First-principles data

rutile GeO2 (P42/mnm), started as rutile by PBE => calculated Eg 1.20 eV [measured: band gap 4.68 eV (rutile)]
InAgO (P4/mmm) by r2SCAN => calculated Eg 0.00 eV
Pb₅SSe₂Te₂ (No. 160), +2.4% biaxial strain in the (0001) plane, other dimensions held by optB88-vdW => calculated Eg 0.71 eV
HfTiO₄ (No. 115) by r2SCAN => calculated Eg 2.77 eV [measured: HfTiO4 (orthorhombic, Pbcn): optical gap 3.42 eV (film, annealed, indirect allowed transition, XPS Hf:Ti 0.38:0.62, optical absorption)]
Sc₂InAlN₄ (No. 10) by GW (G₀W₀@PBE) => calculated Eg 2.54 eV
VCoSi (No. 216), +3% uniaxial strain along [001] by GW (G₀W₀@PBE) => calculated Eg 0.77 eV
Sc₃InN₄ (No. 139), +2% biaxial strain in the (001) plane, other dimensions held by PBEsol => calculated Eg 0.65 eV
MgTeO (No. 146) by r2SCAN => calculated Eg 0.51 eV
Sr₂FeO₃F (No. 129), +0.5% biaxial strain in the (001) plane by r2SCAN => calculated Eg 0.00 eV
Cu₃O₂Se (No. 187) by PBE => calculated Eg 0.00 eV
Mn₃Ni₂AgP₃ (No. 38), +0.8% biaxial strain in the (001) plane by RPBE => calculated Eg 0.00 eV
HgZnSnSe₂S₂ (No. 5) by LDA => calculated Eg 0.74 eV